Crystal, Case, Theory, Remark, "In 1s binding energy shift in the initial-state approximation, relative to the In mean in the pristine film [eV]", Initial-state indium 1s core-electron binding energy minus that of the same atom without the defect [eV]
amorphous In-Ga oxide (In:Ga = 2:1), "In atom (bonded to 5 O; 3.87 Å from the defect) at an O vacancy holding two H (charge 0; as two H on metals; the missing O was bonded to 4 In; nearest metals In at 2.2 Å, In at 2.2 Å, In at 2.3 Å, In at 2.4 Å and Ga at 3.7 Å)", r2SCAN meta-GGA, not checked against measurements; a learned potential made the glass; with the core hole its sign may differ, -0.43, -0.04
In-Zn-O in the amorphous phase (In:Zn at. ratio 2:1), "In atom (bonded to 6 O; 3.80 Å from the defect) (the higher in shift of 2 such) at an O vacancy holding one H (charge +1; as H on metal; the missing O was bonded to 3 In; nearest metals In at 2.0 Å, In at 2.3 Å, In at 3.4 Å, In at 3.6 Å and In at 3.8 Å)", r2SCAN meta-GGA, "not checked against measurements; a learned potential made the glass; without the cell's charged background, about 0.2 eV higher per unit of positive charge; with the core hole its sign may differ", 0.13, -0.02